DFT results

Compound & System & Functional & Remark & Bader charge of Cu (ground state) [e] & Bader charge of Cu (with the core hole, counting its charge) [e] \\
\hline
Cu2O(111) (clean surface) & surface Cu atom (bonded to O, and to N of the adsorbate; 0.3 Å below the adsorbate-free surface's top heavy atom) beside intact adsorbed SiMe2(NMe2)2, adsorbate coverage of 0.81 per nm² & r2SCAN on r2SCAN+rVV10 geometries & another termination may be more stable; the surface is metastable, as it has a lower form & 0.53 & 1.10 \\